Relaxed structures from a DFT study of a free-standing 2.29 nm thick (110) film of PtAl2 (Fm-3m); 11 atomic layers

They can include metastable forms, forms that only their symmetry keeps from distorting, and reference structures, such as a clean host or a free molecule. Many lattices were held, and may come from another functional.

A film (22 Al and 11 Pt atoms), relaxed in PBEsol:
33
Lattice="4.172 0 0 0 5.9 0 0 0 35.9" pbc="T T F"
Al 0 1.557 7.637
Pt 2.086 2.95 7.621
Al 0 4.343 7.637
Pt 0 0 9.59
Al 2.086 1.479 9.647
Al 2.086 4.421 9.647
Al 0 1.473 11.698
Pt 2.086 2.95 11.712
Al 0 4.427 11.698
Pt 0 0 13.787
Al 2.086 1.47 13.786
Al 2.086 4.43 13.786
Al 0 1.477 15.869
Pt 2.086 2.95 15.871
Al 0 4.423 15.869
Pt 0 0 17.95
Al 2.086 1.471 17.95
Al 2.086 4.429 17.95
Al 0 1.477 20.031
Pt 2.086 2.95 20.029
Al 0 4.423 20.031
Pt 0 0 22.113
Al 2.086 1.47 22.114
Al 2.086 4.43 22.114
Al 0 1.473 24.202
Pt 2.086 2.95 24.188
Al 0 4.427 24.202
Pt 0 0 26.31
Al 2.086 1.479 26.253
Al 2.086 4.421 26.253
Al 0 1.557 28.263
Pt 2.086 2.95 28.279
Al 0 4.343 28.263

A film (22 Al and 11 Pt atoms), relaxed in r2SCAN:
33
Lattice="4.172 0 0 0 5.9 0 0 0 35.9" pbc="T T F"
Al 0 1.563 7.638
Pt 2.086 2.95 7.616
Al 0 4.338 7.638
Pt 0 0 9.58
Al 2.086 1.482 9.641
Al 2.086 4.418 9.641
Al 0 1.466 11.697
Pt 2.086 2.95 11.711
Al 0 4.434 11.697
Pt 0 0 13.786
Al 2.086 1.468 13.788
Al 2.086 4.432 13.788
Al 0 1.474 15.865
Pt 2.086 2.95 15.871
Al 0 4.426 15.865
Pt 0 0 17.95
Al 2.086 1.473 17.95
Al 2.086 4.427 17.95
Al 0 1.474 20.035
Pt 2.086 2.95 20.029
Al 0 4.426 20.035
Pt 0 0 22.114
Al 2.086 1.468 22.112
Al 2.086 4.432 22.112
Al 0 1.466 24.203
Pt 2.086 2.95 24.189
Al 0 4.434 24.203
Pt 0 0 26.32
Al 2.086 1.482 26.259
Al 2.086 4.418 26.259
Al 0 1.563 28.262
Pt 2.086 2.95 28.284
Al 0 4.338 28.262
